Simulation summary

amorphous InGaZnO4 of low density (5.53 g/cm³), O atom (of a hydroxyl; neighbours Ga at 1.92 Å (which has 4 O), Zn at 1.96 Å (4 O), Zn at 2.39 Å (5 O); H at 0.974 Å; 0.97 Å from the defect) at interstitial H (charge +1; as a hydroxyl; nearest metals Zn at 2.3 Å, Ga at 2.4 Å, Zn at 2.8 Å, Zn at 2.9 Å and Zn at 3.1 Å) / LAK with a full core hole on r2SCAN geometries (remark: such values missed their lab check; a learned potential made the glass) / shift of the onset of the O K-edge absorption (relative to the same atom without the defect) 1.80 eV / shift of the centroid of the O K-edge absorption (relative to the same atom without the defect) 0.64 eV